First-principles data

SCAN gives Li2O (001) (P4_2/mnm) (4.6-Å-thick slab) (remark: doubtful: it includes the strain energy of another functional's geometry) a surface energy of 1.4 J/m2. MACE-MPA-0+D3(BJ) (machine-learned potential) gives Sc2InN3 (010) (Pmmn) (9.1-Å-thick slab) a surface energy of 1.5 J/m2. DFT-PBEsol predicts that LaGa4Al (110) (Cmcm) (8.6-Å-thick slab) has a surface energy of 0.8 J/m2. sX-LDA predicts that Pt4ZnAl3 (100) (I4/mmm) (10.0-Å-thick slab) (remark: doubtful: it includes the strain energy of another functional's geometry) has a surface energy of 1.4 J/m2. hybrid DFT (HSE06) predicts that Co4Ni5 (001) (I4/mmm) (3.5-Å-thick slab) (remark: doubtful: it includes the strain energy of another functional's geometry) has a surface energy of 1.6 J/m2. HISS gives Pt7Ag6 (10-11) (R-3m) (9.0-Å-thick slab) (remark: doubtful: it includes the strain energy of another functional's geometry) a surface energy of 1.3 J/m2. vdW-DF2 gives Sc5Bi4Se (001) (I4/mmm) (14.6-Å-thick slab) (remark: doubtful: it includes the strain energy of another functional's geometry) a surface energy of 0.4 J/m2. PET-OMAD-S (machine-learned potential) gives CdGa4Bi4S (010) (R3m) (4.4-Å-thick slab) a surface energy of 0.3 J/m2. rVV10 predicts that CaMnIrGe2 (100) (I-4m2) (4.0-Å-thick slab) (remark: doubtful: it includes the strain energy of another functional's geometry) has a surface energy of 1.3 J/m2. vdW-DF-cx predicts that TiV3 (001) (Cmcm) (10.5-Å-thick slab) (remark: doubtful: it includes the strain energy of another functional's geometry) has a surface energy of 2.5 J/m2. hybrid DFT (HSE06) gives Rh (0001) (R-3m) (13.1-Å-thick slab) (remark: doubtful: it includes the strain energy of another functional's geometry) a surface energy of 2.0 J/m2. DFT-PBEsol gives TiVGe (001) (I4/mmm) (20.8-Å-thick slab) a surface energy of 1.9 J/m2. DFT (r2SCAN) predicts that the (110) surface of HfPdNi (I4mm) (6.9 Å film) has a surface energy of 1.7 J/m2. DFT-PBEsol predicts that the (110) surface of Ta5VMo4 (P4/mmm) (4.5 Å film) has a surface energy of 2.9 J/m2. DFT (LDA) gives Cd2SnGeAs4 (100) (I-42m) (8.8-Å-thick slab) (remark: doubtful: it includes the strain energy of another functional's geometry) a surface energy of 0.8 J/m2. r2SCAN+SOC predicts that Ti6PtTe2 (10-10) (P-62m) (12.5-Å-thick slab) (remark: doubtful: it includes the strain energy of another functional's geometry) has a surface energy of 1.3 J/m2.